{"formula": "hydroxylated wurtzite ZnO(0001), with 5.6 bridging OH per nm²", "case": "C atom (in C5H15N2Sn; bonded to 3 H and N; one of 4 alike) of the adsorbed product of the step O-H* + SnMe(NMe2)3 → O-SnMe(NMe2)2* + HNMe2, coverage 0.92 per nm²", "xc": "PBEsol ΔSCF on r2SCAN+rVV10 geometries", "remark": "its lab check passed, but had no case like this; the slab has an unscreened polarization field; the slab's own field lowers the top's lines by roughly 0.2 eV against the substrate's; the product may have lower forms", "core-level C 1s binding energy (from the vacuum level of the adsorbate-free surface, calibrated to one measured line) [eV]": 288.89}
{"formula": "silicon native-oxide cluster Si(OSiH3)(SiH3)2-H: hydrolytic Si-H cleavage by water assisted by NH3 in aqueous solution", "case": "extra explicit waters: 3, etchant: 1 M, mechanism: associative", "xc": "B3LYP-D4/C-PCM", "remark": "this method missed its lab check", "Gibbs energy rise at 25 °C (between the two points that set ωB97M-V's barrier) [kJ/mol]": 77.5}
{"formula": "lone Mn adatom on 1.5% biaxially compressed Ti(0001)", "xc": "GGA-PBEsol", "remark": "the adatom is metastable, as it's lower once it enters or rearranges the surface; the program warned about an electronic state; functionals disagree on its spin", "distance to the nearest Ti atom (at its lowest site) [Å]": 2.23, "height above the clean surface's outermost atom (at its lowest site) [Å]": 1.41, "magnitude of its Hirshfeld spin moment (at its lowest site) [μB]": 0.18}
{"formula": "gas-phase ligand-exchange reaction TaH(CH3O)4 + BH3 → TaH2(CH3O)3 + BH2OCH3", "xc": "ωB97X-D3(BJ)", "Ta-O distance (reacting bond in the first reactant) [Å]": 1.91, "Ta-O Mayer bond order (reacting bond in the first reactant)": 1.06, "Hirshfeld charge on the Ta in the first reactant [e]": 0.78, "B-H distance (reacting bond in the second reactant) [Å]": 1.20, "B-H Mayer bond order (reacting bond in the second reactant)": 0.98, "Hirshfeld charge on the B in the second reactant [e]": 0.18}
{"formula": "gas-phase reaction of InCl3 with Al(N(CH3)2)3 giving In(N(CH3)2)Cl2 and Al(N(CH3)2)2Cl by ligand exchange", "xc": "ωB97X-D3(BJ)", "In-N distance (new bond in the first product) [Å]": 1.98, "In-N Mayer bond order (new bond in the first product)": 1.10, "Hirshfeld charge on the In in the first product [e]": 0.66, "Al-Cl distance (new bond in the second product) [Å]": 2.10, "Al-Cl Mayer bond order (new bond in the second product)": 1.13, "Hirshfeld charge on the Al in the second product [e]": 0.57}
{"formula": "CoSi2(111) without adsorbates, its outer trilayer consisting of one Co plane between two Si planes", "case": "N atom (bonded to 2 C and Ta; N-C 1.46 Å, N-Ta 2.04 Å; one of 3 alike) of intact adsorbed Ta(NMe2)5, θ = 0.91 nm⁻²", "xc": "RPBE ΔSCF on r2SCAN+rVV10 geometries", "remark": "not checked against measurements; at best metastable, as a reacted form is lower; the hole is probably overscreened in this small cell", "core-level N 1s binding-energy shift (relative to N bonded to 2 C and Ta in gaseous Ta(NMe2)5, a mean over 5 such atoms, after adding the adsorbate-free surface's work function) [eV]": 0.42}
{"formula": "Pt-for-Ta substitution in amorphous Ni50Ta50", "case": "arithmetic mean over sites", "xc": "r²SCAN", "remark": "this method missed its lab check; a learned potential made the glass; only 2 sites gave a value; sites were chosen for an easy hop of the host's atom", "activation energy of the vacancy hop relative to Ta's own (barrier difference less binding) [eV]": 0.72}
{"formula": "all-amorphous ZrO2-on-SiO2 stack", "case": "O atom (bonded to 3 Zr at 1.96 to 2.18 Å; 3.3 Å from the defect's centre; 1.5 Å into the amorphous ZrO2 from the interface) at an O vacancy (charge +1; spin moment 1 μB; 2.8 Å into the amorphous ZrO2 from the interface) in a stack", "xc": "PBEsol ΔSCF on HSE06 geometries", "remark": "atoms' shifts narrowly missed their lab check; one small model of the interface; the mean of any spin-split line; includes a wider rearrangement of the stack; atoms move off their sites", "core-level O 1s binding-energy shift (relative to the same atom without the defect) [eV]": 0.62}
{"formula": "cubic yttrium sesquioxide", "case": "Bi-on-Y substitution, charge -2, on the Y site with 6 O at 2.25 to 2.33 Å, atom: O with 3 Y at 2.13 to 2.23 Å, 3.4 Å from the defect", "xc": "r2SCAN ΔSCF", "remark": "such values missed their lab check", "core-level O 1s binding-energy shift (relative to the perfect crystal) [eV]": -1.31, "initial-state part of the O 1s shift (relative to the perfect crystal) [eV]": -1.23, "final-state (screening) part of the O 1s shift (relative to the perfect crystal) [eV]": -0.08}
{"formula": "the reaction 7/3 Ti(C6H6)2(g) + 7 SiH2Cl2(g) → TiSi2(s) + 4/3 TiCl3(g) + 7/3 C6H6(g) + 5 SiCl2(g) + 7 C2H2(g) + 7 H2(g)", "xc": "RPBE//rev-vdW-DF2", "remark": "this method missed its lab check, putting depositions too far uphill", "electronic reaction energy [eV]": 18.59, "reaction free energy with each gas at 1 bar (200 °C) [eV]": 7.75, "reaction free energy with each gas at 1 bar (300 °C) [eV]": 5.73, "reaction free energy with each gas at 1 bar (400 °C) [eV]": 3.70}
{"formula": "B diffusion along the Σ13 (31-40)[0001] symmetric tilt grain boundary in hcp Ru", "xc": "GGA-PBEsol", "remark": "the same calculation in r2SCAN missed its lab check", "migration barrier of the interstitial B (along [0001]) [eV]": 1.26, "migration barrier of the interstitial B (along [5-720]) [eV]": 2.58}
{"formula": "α-cristobalite SiO2(101) slab terminated by 2.4 Me3SiO and 2.4 OH groups per nm² of surface", "case": "O atom (in C5H5F3O2; bonded to C, and to Si of the surface; accepting an H bond from O) of reacted trifluoroacetylacetone (enol) (turned into C6H8F3O2 (with CH3 from the slab, on Si)), θ = 0.61 nm⁻²", "xc": "r2SCAN on r2SCAN+rVV10 geometries", "remark": "one of several forms of this termination; other products may be lower", "Bader charge of O (ground state) [e]": -1.38, "Bader charge of O (with the core hole, counting its charge) [e]": -0.79, "adsorbate's gain of Bader electrons with the core hole (which overstates the charge transfer)": 0.29}
{"formula": "(001)-oriented anatase TiO2 after surface hydroxylation (4.7 × 10¹⁴ terminal OH groups/cm²)", "case": "C atom (in C3H6O; bonded to 3 H and C; one of 2 alike) of reacted acetone (turned into C3H7O2 (with OH from the slab, on Ti)), θ = 0.78 nm⁻²", "xc": "r2SCAN ΔSCF on r2SCAN+rVV10 geometries", "remark": "the real surface's full reconstruction is left out; other products may be lower", "core-level C 1s binding energy (from the vacuum level of the adsorbate-free surface, calibrated to one measured line) [eV]": 290.13}
{"formula": "OH/H-terminated AlN(10-10) (one OH on each top-layer Al, one H on each top-layer N)", "case": "surface O atom (bonded to 2 H and Al; donating an H bond to F, donating an H bond to O; 0.1 Å above the adsorbate-free surface's top heavy atom) beside intact adsorbed WF6, θ = 1.08 nm⁻²", "xc": "r2SCAN on r2SCAN+rVV10 geometries", "remark": "the surface is metastable, as it has a lower form; partly dissociated, with a bond stretched by over 18%; at best metastable, as a reacted form is lower; a bond of the surface opens", "Bader charge of O (ground state) [e]": -1.47, "Bader charge of O (with the core hole, counting its charge) [e]": -0.97}
{"formula": "gas-phase dissociative ionization e⁻ + SiCl3(hmds) → SiCl2(hmds)⁺ (rearranged) + Cl + 2 e⁻", "case": "hmds: bis(trimethylsilyl)amido", "xc": "B2GP-PLYP-D3(BJ)//ωB97X-D3(BJ)", "remark": "not checked against measurements", "thermochemical threshold energy at 0 K [eV]": 10.17}
{"formula": "NbOI2-type monolayer of TaOFCl (F above, Cl below)", "case": "geometry optimization started from a polar phase", "xc": "r2SCAN+rVV10", "remark": "not checked against measurements; it has no polar well", "computed band gap [eV]": 0.85}